Simulation summary

Crystal  System  Functional  Remark  Result
diffusion of the interstitial O along the coincidence interface of C54 TiSi2(001) with Ti-terminated TiN(111)  coincidence cell of 7:19 surface cells, in-plane misorientation 4.2°, TiN slab strained by -3.1% and -3.6%, a axis shortest and c axis longest  r2SCAN  this method missed its lab check; an idealized interface; the host has moments that may be an artifact; not relaxed in its magnetic state; the interface was relaxed in a higher electronic state  segregation energy from the same defect in bulk TiSi2 (negative if bound) -2.77 eV
amorphous In-Ga-O with In:Ga = 2:1  O atom (bonded to 3 In and 1 Ga; to 2 In and 1 Ga without the defect; 3.46 Å from the defect) at an O vacancy (charge +2; the missing O was bonded to 4 In; nearest metals In at 2.3 Å, In at 2.4 Å, In at 2.5 Å, In at 2.8 Å and In at 3.0 Å)  LAK on r²SCAN geometries  such values missed their lab check; a learned potential made the glass; the sign means little, as η is near 1  quadrupole coupling C_Q of ¹⁷O 2.86 MHz